Computed values

At the r2SCAN level, intermetallic Mg₂GaAl₂ (001) in P2/m (13.8 Å film) shows an E_surf of 1.02 J/m².
At the HSE06 level, a neutral N vacancy defect (VN) (site 2 of 3) in Zr₇CN₆ in C2/m (42-atom cell, from the pure elements) (remark: doubtful: it includes the strain energy of another functional's geometry) shows a ΔE_f of 3.06 eV.
According to HSE06, a (001)-oriented surface of gold tin antimonide (Au₃Sn₂Sb) in C2/c (9.5 Å film) (remark: doubtful) has a mean density of states in a window of roughly ±0.2 eV centred on E_F of 0.315 states/eV per atom.
At the HSE12s level, Si substituting for As (next to 1 Al and 3 Ga) in Ga2Al4N3As3 in P3m1 (1 in 9) shows a mean density of states in a window of roughly ±0.4 eV centred on E_F of 0.079 states/eV per atom.